Computed values

Al7BN8 (Cm), phosphorus at the nitrogen position, ordered alloy structure, 2a position with a local environment of 1 B and 3 Al, site–neighbour distances averaging 1.83 Å; HSE06 hybrid DFT (remark: this charge state isn't settled); dNN(P–B) at q = 0: 1.93 Å; P off-site displacement, q = 0: 0.03 Å; dNN(P–B) at q = -2: 1.94 Å; P off-site displacement, q = -2: 0.03 Å